Simulation summary

| formula | symmetry | theory | incompressibility [GPa] |
|---|---|---|---|
| ZrMoAl6 | P4/mmm | r2SCAN meta-GGA | 128 |
| Ho6WO12 | R-3 | r2SCAN meta-GGA | 164 |